Computed values

ωB97M-V/SMD//B3LYP-D4 predicts that aqueous-phase Si–Cl bond cleavage by H2O in a Si(SiH3)3–Cl cluster representing silicon after halogen etching (2 further explicit waters, in pure water, associative path) (remark: this method missed its lab check) has a ΔG(separated reactants → reactant complex) at 25 °C of 22.0 kJ mol⁻¹, a free energy ΔG of the reaction intermediate referenced to infinitely separated reactants (adduct, 25 °C) of 17.0 kJ mol⁻¹, a G(TS2) − G(separated reactants) for Si–Cl bond breaking with H transfer at 25 °C of 30.8 kJ mol⁻¹ and a Gibbs energy ΔG of the post-reactive complex relative to the reactants at infinite separation (25 °C) of 25.8 kJ mol⁻¹.
ωB97M-V/C-PCM//B3LYP-D4 predicts that Si-O bond breaking by HF(aq) in SiO2 modeled as a SiF3-OSiH3 cluster (1 further explicit water, etchant at 1 mol/L, associative path) (remark: this method missed its lab check) has a ΔG(separated reactants → reactant complex) at 25 °C of 24.6 kJ mol⁻¹, a Gibbs free energy difference ΔG at 25 °C of transition state 1 (Si-F formation accompanied by H transfer) with respect to the sum of the isolated reactants of 44.4 kJ mol⁻¹, a free energy of intermediate 1 (adduct) at 25 °C with respect to the separated reactants of 46.6 kJ mol⁻¹, a Gibbs free energy change from the isolated reactants to the second transition state (hydrogen transfer) at 25 °C of 82.8 kJ mol⁻¹ and a Gibbs energy ΔG of the post-reactive complex relative to the reactants at infinite separation (25 °C) of 26.9 kJ mol⁻¹.
ωB97M-V/SMD//B3LYP-D4 gives the aqueous cleavage of the W-O bond of WO2(OH)-OWO2OH (a cluster model of WO3) by F⁻ (2 further explicit waters, etchant at 1 mol/L, a path on which the metal first binds the new group) (remark: this method missed its lab check; includes the metal's uptake of water; the metal may hold too few waters; forms with a further bridge, which can be much lower, were left out) a ΔG(separated reactants → reactant complex) at 25 °C of -59.7 kJ mol⁻¹, a free energy of the W–F bond-forming transition state TS1 relative to the isolated reactants at 25 °C of -48.9 kJ mol⁻¹, a G(intermediate) − G(separated reactants) at 25 °C (bond intact, new non-aqua ligand on the metal) of -85.2 kJ mol⁻¹, a G(TS2) − G(separated reactants) for W–O bond breaking with H transfer at 25 °C of -47.8 kJ mol⁻¹ and a Gibbs energy ΔG of the post-reactive complex relative to the reactants at infinite separation (25 °C) of -67.3 kJ mol⁻¹.
ωB97M-V/C-PCM//B3LYP-D4 gives wet-chemical oxidation of the Si-Si bond in the silicon model cluster SiH3-SiH3 by aqueous HO2⁻ (no further explicit waters, etchant at 1 mol/L, multistep oxidation) (remark: this method missed its lab check; with so few waters the separated reactants lie too high, so the etchant seems too reactive) a ΔG(separated reactants → reactant complex) at 25 °C of 26.9 kJ mol⁻¹, a free energy of the Si–O bond-forming transition state TS1 relative to the isolated reactants at 25 °C of 30.8 kJ mol⁻¹, a Gibbs free energy change from the isolated reactants to the first intermediate, in which the bond remains intact, at 25 °C of -34.1 kJ mol⁻¹, a ΔG of TS2 relative to the separated reactants (Si–O formation and Si–O cleavage, 25 °C) of 4.2 kJ mol⁻¹, a relative Gibbs energy of the adduct INT2 (25 °C, separated reactants as zero) of -34.6 kJ mol⁻¹ and a Gibbs energy of the third transition state relative to the separated reactants (Si-O forms, Si-Si breaks and O-O breaks, 25 °C) of -10.5 kJ/mol.
ωB97M-V/C-PCM//B3LYP-D4 gives the aqueous oxidation of the Si-Si bond of Si(SiH3)F2-SiH3 (a cluster model of silicon) by H2O2 (6 further explicit waters, etchant at 1 mol/L, multistep oxidation) (remark: this method missed its lab check) a ΔG(separated reactants → reactant complex) at 25 °C of 25.1 kJ mol⁻¹, a free energy ΔG of the reaction intermediate referenced to infinitely separated reactants (adduct, 25 °C) of 36.5 kJ mol⁻¹, a TS2 free energy at 25 °C referenced to infinitely separated reactants (Si-O bond making, Si-Si and O-O bond breaking, 2 H transfers) of 73.6 kJ mol⁻¹ and a Gibbs energy ΔG of the post-reactive complex relative to the reactants at infinite separation (25 °C) of -531.4 kJ mol⁻¹.
LC-ωPBE-D3(BJ)/SMD//B3LYP-D4 predicts that the oxidative attack of H2O2 together with HF on the Si–Si bond of the silicon model cluster SiH2F-SiH3 in water (3 further explicit waters, etchant at 1 mol/L, its parts already together, one-step oxidation) (remark: this method missed its lab check) has a ΔG(separated reactants → reactant complex) at 25 °C of 20.8 kJ mol⁻¹, a Gibbs free energy of activation from the separated reactants, 3 × Si–O formed, Si–Si and O–O broken, 4 H transferred, T = 25 °C of 92.4 kJ mol⁻¹ and a Gibbs energy ΔG of the post-reactive complex relative to the reactants at infinite separation (25 °C) of -511.8 kJ mol⁻¹.
PBE0-D3(BJ)/SMD//B3LYP-D4 gives H3PO4-mediated Si–N bond breaking with H3O⁺ participation in the Si(NHSiH3)2F-NHSiH3 cluster model of SiN_x in aqueous media (3 further explicit waters, etchant at 1 mol/L, its parts already together, associative path) (remark: this method missed its lab check) a ΔG(separated reactants → reactant complex) at 25 °C of 15.9 kJ mol⁻¹, a free energy of the Si–O bond-forming transition state TS1 relative to the isolated reactants at 25 °C of 30.6 kJ mol⁻¹, a free energy ΔG of the reaction intermediate referenced to infinitely separated reactants (adduct, 25 °C) of -1.9 kJ mol⁻¹ and a Gibbs energy at 25 °C of the second transition state, where the silicon–nitrogen bond breaks, referenced to infinitely separated reactants of 8.2 kJ mol⁻¹.
LC-ωPBE-D3(BJ)/SMD//B3LYP-D4 gives the aqueous cleavage of the Sn-O bond of Sn(CH3)(OH)2-OSn(OH)2CH3 (a cluster model of a tin-oxo resist) by acetic acid (3 further explicit waters, etchant at 1 mol/L, a path on which the metal first binds the new group) (remark: this method missed its lab check; includes the metal's uptake of water; the metal may hold too few waters; forms with a further bridge, which can be much lower, were left out) a ΔG(separated reactants → reactant complex) at 25 °C of -25.8 kJ mol⁻¹ and a G(intermediate) − G(separated reactants) at 25 °C (bond intact, new non-aqua ligand on the metal) of -39.1 kJ mol⁻¹.
ωB97M-V/SMD//B3LYP-D4 gives the oxidation of the Zn–Se bond in the ZnSe cluster model Zn(OH)(H2O)2-SeH by Br2 in aqueous solution (3 further explicit waters, etchant at 1 mol/L, multistep oxidation) (remark: this method missed its lab check; includes the metal's uptake of water; the metal may hold too few waters) a ΔG(separated reactants → reactant complex) at 25 °C of 6.9 kJ mol⁻¹, a free energy of the Se–Br bond-forming transition state TS1 relative to the isolated reactants at 25 °C of 11.3 kJ mol⁻¹, a G(intermediate) − G(separated reactants) at 25 °C (bond intact, no new metal-bound group other than water) of -46.8 kJ mol⁻¹ and a Gibbs energy ΔG of the post-reactive complex relative to the reactants at infinite separation (25 °C) of -120.0 kJ mol⁻¹.
r²SCAN-D4/SMD//B3LYP-D4 gives wet-chemical Ge-Si bond oxidation in SiGe (GeH2(OH)-SiH3 cluster) by aqueous H2O2 containing HF (3 further explicit waters, etchant at 1 mol/L, its parts already together, multistep oxidation) (remark: this method missed its lab check) a ΔG(separated reactants → reactant complex) at 25 °C of 9.6 kJ mol⁻¹, a free energy of the intermediate before bond cleavage with respect to the isolated reactants at 25 °C of 25.6 kJ mol⁻¹, a Gibbs energy of the second transition state relative to the separated reactants (Ge-O forms, Si-O forms, Ge-Si breaks, O-O breaks and 2 H transfers, 25 °C) of 49.2 kJ/mol and a Gibbs energy ΔG of the post-reactive complex relative to the reactants at infinite separation (25 °C) of -434.0 kJ mol⁻¹.
ωB97M-V/C-PCM//B3LYP-D4 predicts that the oxidation of the Ge–Si bond in the SiGe cluster model Ge(SiH3)2(OH)-SiH3 by H2SO5 in aqueous solution (3 further explicit waters, etchant at 1 mol/L, its parts already together, one-step oxidation) (remark: this method missed its lab check) has a ΔG(separated reactants → reactant complex) at 25 °C of 2.7 kJ mol⁻¹, a free-energy barrier relative to infinitely separated reactants, Ge-O forms, Si-O forms, Ge-Si breaks, O-O breaks, 2 H transfers, 25 °C of 83.3 kJ mol⁻¹ and a Gibbs energy ΔG of the post-reactive complex relative to the reactants at infinite separation (25 °C) of -434.1 kJ mol⁻¹.
r²SCAN-D4/SMD//B3LYP-D4 predicts that the aqueous cleavage of the In-O bond of In(OH)2(H2O)-OGa(OH)2(H2O) (a cluster model of an oxide of In, Ga, Zn or Sn, such as IGZO or ITO) by F⁻ (3 further explicit waters, etchant at 1 mol/L, a path on which the metal first binds the new group) (remark: this method missed its lab check; includes the metal's uptake of water; the metal may hold too few waters; forms with a further bridge, which can be much lower, were left out) has a ΔG(separated reactants → reactant complex) at 25 °C of -45.8 kJ mol⁻¹, a free energy of the In–F bond-forming transition state TS1 relative to the isolated reactants at 25 °C of -19.4 kJ mol⁻¹ and a Gibbs energy ΔG of the post-reactive complex relative to the reactants at infinite separation (25 °C) of -38.4 kJ mol⁻¹.
PBE0-D3(BJ)/SMD//B3LYP-D4 gives Si(SiH3)3-SiH3 + CH3CO3H + HF in water, oxidation at the Si-Si bond (cluster model of silicon) (3 further explicit waters, etchant at 1 mol/L, its parts already together, multistep oxidation) (remark: this method missed its lab check) a ΔG(separated reactants → reactant complex) at 25 °C of 22.9 kJ mol⁻¹, a Gibbs free energy difference ΔG at 25 °C of transition state 1 (Si-O formation accompanied by H transfer) with respect to the sum of the isolated reactants of 104.7 kJ mol⁻¹, a free energy of the intermediate before bond cleavage with respect to the isolated reactants at 25 °C of 94.2 kJ mol⁻¹, a ΔG(25 °C) for separated reactants → TS2 (Si–Si and O–O cleavage with Si–O formation and H transfer) of 101.8 kJ mol⁻¹ and a Gibbs energy ΔG of the post-reactive complex relative to the reactants at infinite separation (25 °C) of -424.8 kJ mol⁻¹.
ωB97M-V/SMD//B3LYP-D4 gives the oxidation of the Si-Si bond of SiF-Si by ClO⁻ in water, at a corner of a ten-atom silicon cage capped with H as on a (111) face (cluster model) (3 further explicit waters, etchant at 1 mol/L, multistep oxidation) (remark: this method missed its lab check) a ΔG(separated reactants → reactant complex) at 25 °C of 33.4 kJ mol⁻¹, a free energy ΔG of the reaction intermediate referenced to infinitely separated reactants (adduct, 25 °C) of 23.6 kJ mol⁻¹, a Gibbs energy of the second transition state relative to the separated reactants (Si-O forms, Si-Si breaks and O-Cl breaks, 25 °C) of 29.6 kJ/mol and a Gibbs energy ΔG of the post-reactive complex relative to the reactants at infinite separation (25 °C) of -448.2 kJ mol⁻¹.
ωB97M-V/C-PCM//B3LYP-D4 gives Ge–Se bond cleavage in GeH2(OH)-SeGeH3 (a cluster model of GeSe) by OH⁻ in aqueous solution (3 further explicit waters, etchant at 1 mol/L, direct path with no adduct) (remark: this method missed its lab check) a ΔG(separated reactants → reactant complex) at 25 °C of 0.5 kJ mol⁻¹, a Gibbs free energy of the transition state (Ge–O formation, Ge–Se cleavage and H transfer) relative to the separated reactants at 25 °C of 30.4 kJ mol⁻¹ and a Gibbs energy ΔG of the post-reactive complex relative to the reactants at infinite separation (25 °C) of -27.5 kJ mol⁻¹.
ωB97M-V/C-PCM//B3LYP-D4 gives the aqueous cleavage of the Si-O bond of Si(OSiH3)2(CH3)-OSiH3 (a cluster model of a low-k organosilicate) by water (helped by acetic acid) (3 further explicit waters, etchant at 1 mol/L, associative path) (remark: this method missed its lab check) a ΔG(separated reactants → reactant complex) at 25 °C of 34.3 kJ mol⁻¹, a free energy ΔG of the reaction intermediate referenced to infinitely separated reactants (adduct, 25 °C) of 79.7 kJ mol⁻¹, a G(TS2) − ΣG(isolated reactants) for Si–O bond breaking with 2 H transfers at 25 °C of 97.9 kJ mol⁻¹ and a Gibbs energy ΔG of the post-reactive complex relative to the reactants at infinite separation (25 °C) of 39.1 kJ mol⁻¹.
ωB97M-V/C-PCM//B3LYP-D4 gives SiH2(OH)-SiH3 + CH3CO3H + HF in water, oxidation at the Si-Si bond (cluster model of silicon) (3 further explicit waters, etchant at 1 mol/L, its parts already together, multistep oxidation) (remark: this method missed its lab check) a ΔG(separated reactants → reactant complex) at 25 °C of 35.7 kJ mol⁻¹, a Gibbs free energy difference ΔG at 25 °C of transition state 1 (Si-O formation accompanied by H transfer) with respect to the sum of the isolated reactants of 69.1 kJ mol⁻¹, a free energy ΔG of the reaction intermediate referenced to infinitely separated reactants (adduct, 25 °C) of 66.8 kJ mol⁻¹, a TS2 free energy at 25 °C referenced to infinitely separated reactants (Si-O bond making, Si-Si and O-O bond breaking, 3 H transfers) of 90.3 kJ mol⁻¹ and a Gibbs energy ΔG of the post-reactive complex relative to the reactants at infinite separation (25 °C) of -520.9 kJ mol⁻¹.
LC-ωPBE-D3(BJ)/SMD//B3LYP-D4 predicts that the rupture of the Si–N linkage of Si(NH2)F2-NHSiH3, a molecular model of silicon nitride, by HF together with HCl in aqueous medium (3 further explicit waters, etchant at 1 mol/L, its parts already together, associative path) (remark: this method missed its lab check) has a ΔG(separated reactants → reactant complex) at 25 °C of 10.6 kJ mol⁻¹, a free energy of the Si–F bond-forming transition state TS1 relative to the isolated reactants at 25 °C of 14.4 kJ mol⁻¹, a free energy of intermediate 1 (adduct) at 25 °C with respect to the separated reactants of -41.3 kJ mol⁻¹, a ΔG(TS2, 2 H transfers) vs. separated reactants at 25 °C of -34.6 kJ mol⁻¹, a relative Gibbs energy of the adduct INT2 (25 °C, separated reactants as zero) of -43.7 kJ mol⁻¹ and a Gibbs free energy of the third intermediate (adduct) relative to the separated reactants at 25 °C of -111.1 kJ mol⁻¹.
PBE0-D3(BJ)/SMD//B3LYP-D4 gives the aqueous cleavage of the Si-O bond of Si(OH)F2-OSiH3 (a cluster model of SiO2) by water (1 further explicit water, in pure water, associative path) (remark: this method missed its lab check) a ΔG(separated reactants → reactant complex) at 25 °C of 6.0 kJ mol⁻¹, a free energy of the Si–O bond-forming transition state TS1 relative to the isolated reactants at 25 °C of 30.3 kJ mol⁻¹, a free energy of intermediate 1 (adduct) at 25 °C with respect to the separated reactants of 28.7 kJ mol⁻¹, a Gibbs free energy change from the isolated reactants to the second transition state (hydrogen transfer) at 25 °C of 66.8 kJ mol⁻¹, a relative Gibbs energy of the adduct INT2 (25 °C, separated reactants as zero) of 56.7 kJ mol⁻¹ and a Gibbs free energy of the third intermediate (adduct) relative to the separated reactants at 25 °C of 43.7 kJ mol⁻¹.
r²SCAN-D4/SMD//B3LYP-D4 gives H3PO4-mediated Si–N bond breaking with H3O⁺ participation in the Si(NH2)3-NHSiH3 cluster model of SiN_x in aqueous media (3 further explicit waters, etchant at 1 mol/L, its parts already together, associative path) (remark: this method missed its lab check) a ΔG(separated reactants → reactant complex) at 25 °C of -41.6 kJ mol⁻¹, a free energy of the Si–O bond-forming transition state TS1 relative to the isolated reactants at 25 °C of -22.1 kJ mol⁻¹, a Gibbs free energy change from the isolated reactants to the second transition state (hydrogen transfer) at 25 °C of -93.2 kJ mol⁻¹ and a Gibbs energy of the third activated complex (Si-O bond forming) minus the summed Gibbs energies of the individual reactants at 25 °C of -74.1 kJ mol⁻¹.
ωB97M-V/C-PCM//B3LYP-D4 gives the wet-etch step in which aqueous F⁻ breaks the Si-O bond of the SiO2 cluster model Si(OH)2F-OSi(OH)3 (4 further explicit waters, etchant at 1 mol/L, associative path) (remark: this method missed its lab check) a ΔG(separated reactants → reactant complex) at 25 °C of -20.6 kJ mol⁻¹, a free energy of the Si–F bond-forming transition state TS1 relative to the isolated reactants at 25 °C of 8.1 kJ mol⁻¹, a free energy ΔG of the reaction intermediate referenced to infinitely separated reactants (adduct, 25 °C) of -19.1 kJ mol⁻¹, a Gibbs energy at 25 °C of the second transition state, where the silicon–oxygen bond breaks, referenced to infinitely separated reactants of 39.7 kJ mol⁻¹ and a Gibbs energy ΔG of the post-reactive complex relative to the reactants at infinite separation (25 °C) of -7.5 kJ mol⁻¹.
LC-ωPBE-D3(BJ)/SMD//B3LYP-D4 gives Ge-Ge bond cleavage by HF in the germanium cluster model Ge(GeH3)(OH)2-GeH3 in water (2 further explicit waters, etchant at 1 mol/L, direct path with no adduct) (remark: this method missed its lab check) a ΔG(separated reactants → reactant complex) at 25 °C of 17.8 kJ mol⁻¹, a free energy of the first TS referenced to the isolated reactants, Ge-F forming, Ge-Ge breaking, 2 H transferred, T = 25 °C of 157.1 kJ mol⁻¹, a Gibbs free energy change from the separated reactants to the bond-cleaved intermediate bearing a new group on the central atom at 25 °C of 143.9 kJ mol⁻¹ and a Gibbs energy ΔG of the post-reactive complex relative to the reactants at infinite separation (25 °C) of 1.7 kJ mol⁻¹.
PBE0-D3(BJ)/SMD//B3LYP-D4 predicts that Ta–O bond cleavage in TaO(OH)2-OTaO(OH)2 (a cluster model of Ta2O5) by HF2⁻ in aqueous solution (2 further explicit waters, etchant at 1 mol/L, a path on which the metal first binds the new group) (remark: this method missed its lab check; includes the metal's uptake of water; the metal may hold too few waters; forms with a further bridge, which can be much lower, were left out) has a ΔG(separated reactants → reactant complex) at 25 °C of -34.5 kJ mol⁻¹, a free energy of intermediate 1 (bond not yet cleaved, new ligand other than water bound to the metal) at 25 °C with respect to the separated reactants of -81.6 kJ mol⁻¹, a ΔG‡(TS2) with respect to the separated reactants for Ta–F bond formation at 25 °C of -71.4 kJ mol⁻¹, a ΔG(IM2) relative to isolated reactants (bond unbroken, new metal-bound group other than H₂O, T = 25 °C) of -121.7 kJ mol⁻¹, a G_rel of the 3rd TS (Ta-O bond-breaking step, T = 25 °C, zero at isolated reactants) of -57.9 kJ mol⁻¹ and a Gibbs energy ΔG of the post-reactive complex relative to the reactants at infinite separation (25 °C) of -83.9 kJ mol⁻¹.
DLPNO-CCSD(T)/CBS//B3LYP-D4 plus ωB97M-V/SMD solvation gives the aqueous cleavage of the Si-H bond of SiH(CH3)2-H (a cluster model of hydrogen-rich SiC or SiCO) by F⁻ (3 further explicit waters, etchant at 1 mol/L, associative path) (remark: this method missed its lab check) a ΔG(separated reactants → reactant complex) at 25 °C of 33.2 kJ mol⁻¹, a free energy of the Si–F bond-forming transition state TS1 relative to the isolated reactants at 25 °C of 91.8 kJ mol⁻¹, a relative free energy of the bond-cleaved second intermediate bearing a new group on its center (25 °C, sum of isolated reactants set to zero) of 104.5 kJ mol⁻¹, a free energy of the H-transfer transition state TS3 relative to the isolated reactants at 25 °C of 111.5 kJ mol⁻¹ and a Gibbs energy ΔG of the post-reactive complex relative to the reactants at infinite separation (25 °C) of -7.6 kJ mol⁻¹.